Simulation summary

Formula  Space group  Case  Functional  Remark  Result
K3P  P63/mmc  -  hybrid DFT (HSE06)  -  computed minimum direct band gap 0.891 eV
BaSrZnSi  R3m  using the BaSrZnAl cell parameters  DFT (r2SCAN)  -  N(E) within ~0.2 eV of E_F 0.425 states/eV per atom; average Fermi velocity 2.378 10⁵ m/s
Ga3N2As  Imm2  -  DFT (r2SCAN)  -  volumetric mass density 5.969 g/cc; mean NN distance 2.035 angstrom; mean interatomic distance between gallium and its 2 nearest neighbouring atoms 1.996 angstrom
AuLi  P213  -  DFT-LDA  -  N(E) within ~0.2 eV of E_F 0.237 states/eV per atom
CsErTe2  R-3m  -  DFT (r2SCAN)  not the ground state; doubtful: the cell isn't fully relaxed  computed bandgap energy 0.2 eV
PtCuAl2  Cmme  -  DFT (r2SCAN)  -  volumetric mass density 9.444 g/cc; mean NN distance 2.581 angstrom; length of lattice vector a 5.414 angstrom; length of lattice vector b 7.674 angstrom; c lattice constant 5.292 angstrom; avg. NN distance at the Pt site (14 neighbors) 2.820 angstrom
MgBeGe2P4  I-4  -  DFT (r2SCAN)  without LO-TO splitting  highest phonon wavenumber at q = 0 (without LO–TO splitting) 521 1/cm
HfNb2Se6  P-31m  -  DFT (r2SCAN)  doubtful: it includes the strain energy of another functional's geometry  ΔE_f -1.1 eV atom⁻¹
W2AlGaS8  Cm  -  DFT-LDA  -  N(E) within ~0.4 eV of E_F 0.210 states/eV per atom
Nb4AuC2S  P-6m2  -  DFT (PBEsol)  -  incompressibility 217 GPa
HfPtSi  Pnma  -  DFT (PBEsol)  -  incompressibility 210 GPa
HgZnS2  R3m  -  hybrid DFT (HSE06)  -  volume 23 Å3/atom
KLi2F3  Immm  -0.8% biaxial strain parallel to (010)  hybrid DFT (HSE06)  -  distance from K to its farthest first-shell neighbor 3.446 angstrom; strain component in the direction normal to (010) 0.772 %
LiCo2P2  I4/mmm  -  DFT (r2SCAN)  -  N(E) within ~0.2 eV of E_F 0.501 states/eV per atom
PNO2F6  C2/m  -  r2SCAN+D3(BJ)  -  computed minimum direct band gap 4.167 eV
Ag2CuGeS4  I-4  -  DFT (PBEsol)  -  C33 86.67 GPa; C44 25.49 GPa; Poisson's ratio (Voigt–Reuss–Hill average) 0.386; longitudinal acoustic velocity (polycrystalline average) 4.517 km s⁻¹; polycrystalline transverse sound velocity 1.945 km s⁻¹; θ_D^el 240.5 K